PBEsol predicts that Zr3Ta3In2 (No. 107) has a density of states N(E) averaged over approximately EF ± 0.2 eV of 0.781 states/eV per atom, a GH of 54.14 GPa, a Hill-averaged Young's modulus of 142.5 GPa, an elastic constant C11 of 228.8 GPa, an elastic constant C12 of 74.57 GPa and an elastic constant C13 of 104.2 GPa.
r2SCAN predicts that SrCa3Rh2Ag2N2 (No. 69) has a density of states N(E) averaged over approximately EF ± 0.2 eV of 0.376 states/eV per atom, a GH of 40.09 GPa, a Hill-averaged Young's modulus of 102.6 GPa, an isotropic Poisson ratio (VRH) of 0.280, a polycrystalline longitudinal elastic wave velocity vl of 4.889 km/s and a shear sound speed (polycrystalline) of 2.704 km/s.
PBEsol predicts that simple cubic barium bismuthate has a density of states N(E) averaged over approximately EF ± 0.2 eV of 0.162 states/eV per atom.
r2SCAN gives VZrCN (No. 160) (+1% axial strain along [0001] at fixed cross-section) a density of states N(E) averaged over approximately EF ± 0.2 eV of 0.440 states/eV per atom, a mean carrier speed at the Fermi energy of 4.036 10⁵ m/s, an energy difference ΔE with respect to the unstrained lattice of 1.552 meV/atom and a σ_uniaxial (tensile > 0) of 4.933 GPa.
PBEsol gives Hf2Ir2Co2GaAl (No. 115) a density of states N(E) averaged over approximately EF ± 0.2 eV of 0.383 states/eV per atom, a spin polarisation of the electronic states near the Fermi level of 48.93 %, a largest local spin magnetic moment μ_spin of 0.903 Bohr magnetons, a magnetocrystalline anisotropy energy E_MCA (positive favors an easy axis) of -0.021 meV/atom, a MAE per unit volume (positive for easy-axis anisotropy) of -0.231 MJ/m³ and a μ_orb of the most magnetic element of 0.021 Bohr magnetons.
HLE17 predicts that Pt5Cu (No. 123) has a density of states N(E) averaged over approximately EF ± 0.2 eV of 1.459 states/eV per atom.
LDA gives CoAg2Cu2 (No. 139) (+2% biaxial strain parallel to (001), zero out-of-plane strain) a density of states N(E) averaged over approximately EF ± 0.2 eV of 0.814 states/eV per atom, a spin polarisation of the electronic states near the Fermi level of -63.80 %, a largest local spin magnetic moment μ_spin of 1.378 Bohr magnetons, a μ_orb of the most magnetic element of 0.114 Bohr magnetons, an energy difference ΔE with respect to the unstrained lattice of 10.86 meV/atom and a mean in-plane stress (negative in compression) of 6.400 GPa.
v2-sregTM gives V2NbGa2 (No. 127) a density of states N(E) averaged over approximately EF ± 0.2 eV of 0.507 states/eV per atom.